DFT results

When the surface step Ru(acac)3* → Ru(acac)2* + acac* on a slab of Ru(0001) carrying 3.1 preadsorbed C2H5 per nm² (1.59 nm² cell, acac: acetylacetonate) is calculated with harmonic transition-state theory on rev-vdW-DF2 (remark: this method missed its lab check on clean surfaces' barriers; a lower path may have been missed; only an estimate, as no saddle converged; may be too fast, as any rise to the separated fragments isn't counted), the log10 of the rate constant of the forward reaction in s⁻¹ at 200 °C is -1.8, the log10 of the rate constant of the forward reaction in s⁻¹ at 300 °C is 0.9 and the log10 of the rate constant of the forward reaction in s⁻¹ at 400 °C is 2.8.
When the reaction Rh(C2H4)2(acac)* → Rh(C2H4)2* + acac* on Rh(211) precovered with 5.6 Al per nm² (1.78 nm² cell, acac: acetylacetonate) is calculated with harmonic transition-state theory on RPBE//rev-vdW-DF2 (remark: it may split as it lands; may be too fast, as any rise to the separated fragments isn't counted), the log10 of the rate constant of the forward reaction in s⁻¹ at 200 °C is 8.6, the log10 of the rate constant of the forward reaction in s⁻¹ at 300 °C is 9.2 and the log10 of the rate constant of the forward reaction in s⁻¹ at 400 °C is 9.7.
We ran harmonic transition-state theory on optB88-vdW//rev-vdW-DF2 on H elimination from cyclo[CH2CH2CH2CHCHCH]* on Ir(100) to give chd* + H* (chd: 1,3-cyclohexadiene) (remark: the same calculation in rev-vdW-DF2 missed its lab check on barriers) and found that its log10 of the rate constant of the forward reaction in s⁻¹ at 200 °C is 9.1, its log10 of the rate constant of the forward reaction in s⁻¹ at 300 °C is 9.9, its log10 of the rate constant of the forward reaction in s⁻¹ at 400 °C is 10.4 and its log10 of the site-normalized backward rate constant in s⁻¹ at unit coverages, 300 °C is 4.5.
We ran harmonic transition-state theory on optB88-vdW//rev-vdW-DF2 on the reaction MoOCl4* + H* → MoOCl3* + HCl* on Mo(321) precovered with 10.8 H per nm² (1.11 nm² cell) (remark: the same calculation in rev-vdW-DF2 missed its lab check on clean surfaces' barriers; it may split as it lands; close to its periodic image, so may depend on the cell's size; the path's real top is probably higher; only an estimate, as no saddle converged; may be too fast, as any rise to the separated fragments isn't counted; further bonds break past the saddle) and found that its log₁₀(k_1/s⁻¹), forward step, per site with θ = 1 for each adsorbed reactant, T = 200 °C is 4.2, its log₁₀(k_1/s⁻¹), forward step, per site with θ = 1 for each adsorbed reactant, T = 300 °C is 6.0 and its log₁₀(k_1/s⁻¹), forward step, per site with θ = 1 for each adsorbed reactant, T = 400 °C is 7.3.